DFT results

barium strontium aluminum nitride BaSr2Al2N4 (space group Pnna)
functional: r2SCAN meta-GGA
E_f: -1.17 eV per atom

yttrium zirconium tin antimonide Y3Zr2Sn2Sb (space group P4/nmm)
functional: r2SCAN meta-GGA
E_f: -0.88 eV per atom

BaLa2MnO5 (space group I4/mcm)
functional: r²SCAN+U
E_f: -3.19 eV per atom

Rb8Zn8Mo12O47(O2) (space group P1)
functional: r2SCAN meta-GGA
E_f: -2.06 eV per atom

In2SbAs (space group Pna21)
functional: r²SCAN+rVV10
E_f: -0.23 eV per atom

bismuth hafnium oxide BiHf23O48 (space group Imm2)
functional: r2SCAN meta-GGA
E_f: -3.63 eV per atom

TaSbO4 (space group Pna21)
functional: r2SCAN meta-GGA
E_f: -2.43 eV per atom

intermetallic PtBi (space group Pmma)
functional: optB86b-vdW
E_f: -0.16 eV per atom

intermetallic UNi3 (space group P-4m2)
functional: r2SCAN meta-GGA
E_f: -0.21 eV per atom

Ba4Sr3Y5Al3SiO18N2 (space group Pm)
functional: r2SCAN meta-GGA
E_f: -3.17 eV per atom

hafnium titanium tin carbide Hf3Ti9Sn6C8 (space group Pm)
functional: r2SCAN meta-GGA
E_f: -0.81 eV per atom

Sc2B3C (space group Fmmm)
functional: r2SCAN meta-GGA
E_f: -0.82 eV per atom